First-principles data

DFT-PBEsol predicts that tetragonal BaRuIrAs2 (barium ruthenium iridium arsenide) (space group I-4m2, No. 119) has a formation energy of -0.7 eV per atom.

SevenNet-0 (machine-learned potential) gives CaZnCl4 (space group I41/a) a formation energy of -1.8 eV per atom.

DFT-HSE06 gives BaCaMo2O8 (space group I-4) a formation energy of -2.6 eV per atom.

AM05 gives tetragonal Y3Ge2 (yttrium germanide) (space group P4/mbm, No. 127) (remark: doubtful: it includes the strain energy of another functional's geometry) a formation energy of -0.9 eV per atom.

SevenNet-0 (machine-learned potential) predicts that orthorhombic BaPb5HfO8 (barium lead hafnium oxide) (space group Immm, No. 71) has a formation energy of -1.7 eV per atom.

SevenNet-0 (machine-learned potential) predicts that HfTi2Sb (space group Cmcm) has a formation energy of -0.4 eV per atom.

rev-vdW-DF2 gives orthorhombic InGaTe3 (indium gallium telluride) (space group Cmc21, No. 36) a formation energy of -0.2 eV per atom.

DFT-HSE06 predicts that tetragonal NbV5Ni2 intermetallic (space group P-4m2, No. 115) has a formation energy of -0.1 eV per atom.